According to scalar-relativistic r²SCAN, the Cr + Te system (two neutral atoms in free space) (lowest-lying state found, taken as positive with the positive pole at Te) has a dipole moment at a separation of 1.3 Å of 0.01 D, a dipole moment at a separation of 1.4 Å of -0.66 D, a dipole moment at a separation of 1.5 Å of -1.12 D, a dipole moment at a separation of 1.6 Å of -2.20 D, a dipole moment at a separation of 1.8 Å of -3.00 D and a dipole moment at a separation of 2 Å of -3.66 D. At the scalar-relativistic r²SCAN level, the Pd + Xe system (two neutral atoms in free space) (lowest-lying state found, taken as positive with the positive pole at Xe) shows a dipole moment at a separation of 0.8 Å of 1.62 D, a dipole moment at a separation of 0.9 Å of -0.34 D, a dipole moment at a separation of 1 Å of 1.71 D, a dipole moment at a separation of 1.1 Å of 0.83 D, a dipole moment at a separation of 1.2 Å of -0.34 D and a dipole moment at a separation of 1.3 Å of -1.16 D. At the scalar-relativistic r²SCAN level, the H + Ga system (two neutral atoms in free space) (lowest-lying state found, taken as positive with the positive pole at Ga) shows a dipole moment at a separation of 1.2 Å of -1.47 D and a dipole moment at a separation of 1.3 Å of -1.11 D. At the PBE0-D3(BJ) level, gaseous YHCl2 shows a dipole moment μ of 0.34 D, a HOMO level of -7.75 eV, a calculated E_LUMO − E_HOMO of 5.14 eV, a zero-point vibrational correction of 16.8 kJ mol⁻¹, a S⦵(298 K) of 322 J/(mol K) and a calculated harmonic wavenumber of the strongest IR absorption band of 1506 1/cm. At the ωB97X-D3(BJ) level, gaseous TiHCpCl2 shows a molecular dipole moment of 4.17 D. According to ωB97M-V without VV10//ωB97X-D3(BJ), gaseous Al(acac)3 (name: tris(acetylacetonato)aluminium) has a molecular dipole moment of 0.35 D. According to scalar-relativistic r²SCAN, the Kr + Cd system (two neutral atoms in free space) (lowest-lying state found, taken as positive with the positive pole at Cd) has a dipole moment at a separation of 0.3 Å of 2.09 D, a dipole moment at a separation of 0.35 Å of -0.84 D, a dipole moment at a separation of 0.4 Å of 2.06 D, a dipole moment at a separation of 0.45 Å of 2.15 D, a dipole moment at a separation of 0.5 Å of -2.82 D and a dipole moment at a separation of 0.6 Å of -2.54 D. According to ωB97X-D3(BJ), gaseous NbCl4 has a molecular dipole moment of 0.01 D. According to ωB97M-V without VV10//ωB97X-D3(BJ), gaseous HfBr(NMe2) (name: bromo(dimethylamido)hafnium) (remark: the spin-orbit correction may lower a closed shell slightly too much) has a molecular dipole moment of 3.66 D. At the scalar-relativistic r²SCAN level, the Cl + Cs system (two neutral atoms in free space) (lowest-lying state found, taken as positive with the positive pole at Cs) shows a dipole moment at a separation of 2 Å of 2.77 D, a dipole moment at a separation of 2.2 Å of 4.75 D and a dipole moment at a separation of 2.4 Å of 6.48 D. At the PBE0-D3(BJ) level, gaseous GaEt2 shows a dipole moment μ of 0.78 D, a HOMO level of -4.82 eV, a calculated E_LUMO − E_HOMO of 2.89 eV, a zero-point vibrational correction of 335.5 kJ mol⁻¹, a S⦵(298 K) of 376 J/(mol K) and a calculated harmonic wavenumber of the strongest IR absorption band of 3033 1/cm. At the scalar-relativistic r²SCAN level, the Ca + Cu system (two neutral atoms in free space) (lowest-lying state found, taken as positive with the positive pole at Cu) shows a dipole moment at a separation of 1.8 Å of -0.68 D, a dipole moment at a separation of 2 Å of -0.83 D and a dipole moment at a separation of 2.2 Å of -1.13 D.